| Crystal | Symmetry | Case | Theory | Remark | Heat of formation [eV/atom] |
|---|---|---|---|---|---|
| YMoAs3 | P21/m | - | MACE-MPA-0 (machine-learned potential) | - | -0.26 |
| Hf2AlC MAX phase | - | - | r²SCAN+SOC | doubtful: it includes the strain energy of another functional's geometry | -0.80 |
| TaMnFe2Co4As4 | Pm | - | rMS-RPBEl | doubtful: it includes the strain energy of another functional's geometry | -0.28 |
| MoWSe6 | Amm2 | - | MACE-MPA-0 (machine-learned potential) | doubtful: it includes the strain energy of another functional's geometry | 0.05 |
| Sn3Ge3Si5C | Cm | - | DFT-r2SCAN | - | 0.27 |
| WMoS3Se | Pmc2_1 | sheet, 1 layer thick | optB88-vdW | doubtful: it includes the strain energy of another functional's geometry | -0.83 |
| LaRh4Ge2 | P4_2/mnm | - | DFT-HSE06 | doubtful: it includes the strain energy of another functional's geometry | -0.84 |
| Sr2Au3Ag | Fmmm | - | DFT-r2SCAN | - | -0.69 |
| Pb5S3SeTe | Imm2 | - | GAM | doubtful: it includes the strain energy of another functional's geometry | -0.36 |
| Zr3TiVN5 | Imm2 | - | DFT-HSE06 | not the ground state; doubtful: it includes the strain energy of another functional's geometry | -1.72 |
| Mg3Au2Zn2 | Cmmm | - | DFT-PBEsol | - | -0.34 |
| NiPt3Si8 | Pm-3m | - | MACE-MPA-0 (machine-learned potential) | - | -0.38 |